First-principles data

[r²SCAN] orthorhombic PaSc2Co2 (space group Immm): mean imaginary part of the interband dielectric function from 800 to 2500 nm = 28